Simulation summary

- ilmenite-type MgSiO3: DFT-r2SCAN ΔE (vs. P21/c phase) 109.2 meV atom⁻¹
- Pt2Ni2GeSi3 (Pm), -1.6% biaxial strain in the (001) plane: SevenNet-0 (machine-learned potential) V/N 14 Å^3/atom
- HfSSe, sheet: DFT-PBE theoretical minimum direct band gap 0.946 eV
- HfNbAlC (P-3m1), P-3m1 order with 17% unlike pairs: PET-MAD-S 1.6 (machine-learned potential) V/N 15 Å^3/atom